{"compound": "monoclinic Ba2 Ca1 O6 U1", "space_group": "C2/m", "method": "r2SCAN shifted to the HSE06 gap", "refractive index along the b axis at 589 nm": 1.98, "n(589 nm) nearly ⊥ bc": 1.98, "n (λ = 589 nm, E at 8° to c)": 2.00}
{"compound": "tetragonal Cu1 La2 Zn1", "space_group": "P4/mmm", "method": "DFT (r2SCAN)", "imaginary part of the interband dielectric function at 0.5 eV": 57, "imaginary part of the interband dielectric function at 0.75 eV": 34, "imaginary part of the interband dielectric function at 1 eV": 25, "imaginary part of the interband dielectric function at 1.25 eV": 24, "imaginary part of the interband dielectric function at 1.5 eV": 23, "imaginary part of the interband dielectric function at 2 eV": 20}